YSiSe3 (P2_1/c, No. 14), silicon-site vacancy (V_{Si}) by r²SCAN with HSE06 band edges (remark: further charges may be stable) → zero-phonon line (ZPL) for electron capture at q = 0 1.48 eV, E_rel (e⁻ capture at q = 0) 1.16 eV, average phonon energy for electron capture in charge state 0 17 meV, lower limit on the Huang–Rhys factor for electron capture by a center of charge 0 69.8, classical electron capture barrier for charge state 0 0.02 eV
Ba2MgC6O6N6 (R-3, No. 148), substitutional potassium impurity at the barium site (K_{Ba}) by r²SCAN with HSE06 band edges (remark: further charges may be stable) → zero-phonon line (ZPL) for electron capture at q = 0 4.44 eV, E_rel (e⁻ capture at q = 0) 0.97 eV, average phonon energy for electron capture in charge state 0 126 meV, classical electron capture barrier for charge state 0 3.12 eV, photoluminescence peak energy for radiative recombination of a conduction-band electron with the defect in charge state 0 3.47 eV, 300 K emission peak width (FWHM) for capture of a CBM electron by the 0 charge state 0.83 eV